Calculated properties

r²SCAN run on Tl2Sr2U3O12 (R-3m, rhombohedral) finished: magnetic moment per atom = 0.00 μ_B/atom
r²SCAN run on CsKSe3 (Cmc21) finished: electronic contribution to the dielectric constant = 4.95